crystal, symmetry, case, method, remark, VBM depth below vacuum [eV]
Pt2Se3Te, C2/m, "sheet, 2 layers", DFT (r2SCAN), -, 4.89
Cs₂ZnSnTe₄, I4̄2m, "(100) surface plane, t_film = 4.5 Å", DFT (LDA), -, 5.23
CuV2F12, -, "O substituting for F (site 6 of 6) in a sheet, 8.33% O", HISS, doubtful, 10.31
Ti₂PtSi₂, P4/mbm, "(100) surface plane, t_film = 6.2 Å", MGGAC, -, 4.12
Cd₅STe₄, I4̄m2, "(100) surface plane, t_film = 4.5 Å", DFT (r2SCAN), -, 5.57
CoSb₂O₃Br₂, -, "S_O (site 2 of 2) in a sheet, 1 of 12 replaced", r²SCAN+rVV10, not the ground state; doubtful, 5.94
PdAg₂F₅, C2/c, "(110) surface plane, t_film = 9.6 Å", hybrid DFT (HSE06), -, 6.15
LaBrI₂, Cmcm, "free-standing 2D crystal, 1L", HSE06+D3, -, 6.89
In₃Ga₃SeTe₅, Cm, "free-standing 2D crystal, 2 monolayers", PBEsol+D3(BJ), doubtful, 5.00
RbSnCl₃, P2₁/m, "(100) surface plane, t_film = 22.0 Å", HSEsol, -, 6.38
SnGe₄SSe₄, R3m, "(112̄0) surface plane, t_film = 5.9 Å", DFT (r2SCAN), -, 5.35
CuAsO₂, P1̄, "free-standing 2D crystal, 2 monolayers", PBEsol+D3(BJ), -, 4.62
Na₂ZnSiSe₄, I4̄, "(100) surface plane, t_film = 13.3 Å", DFT (LDA), -, 5.85
HfO2, P42/nmc, "(101) surface, 5.8 Å film", hybrid DFT (HSE06), -, 7.56
LiScSi2O6, C2/c, "(001) surface, 10.1 Å film", DFT-PBEsol, -, 5.87
PbO2, -, "(110) film, about 9 Å thick", optB88-vdW, -, 7.07
Cd2HgS2Te, I-4m2, "(100) surface, 8.6 Å film", sX-LDA, -, 5.84
Al₃AsSb₂, I4̄m2, "(100) surface plane, t_film = 6.4 Å", DFT (r2SCAN), -, 5.15
InGa₃PSb₃, P1, "(010) surface plane, t_film = 10.7 Å", hybrid DFT (HSE06), -, 5.01
PdSnSe₄, C2/m, "free-standing 2D crystal, 2 monolayers", SCAN+rVV10, -, 5.83
AgBi2O3F, P21/m, "(010) surface, 5.3 Å film", DFT (LDA), -, 5.49
RaAg₂SnS₄, I222, "(010) surface plane, t_film = 3.6 Å", HSE12s, -, 6.50
MgZn₂S₂Te, Imm2, "(100) surface plane, t_film = 6.0 Å", hybrid DFT (HSE06), -, 5.66
CsRbHCl, R3m, "(112̄0) surface plane, t_film = 6.8 Å", HSE12s, -, 4.14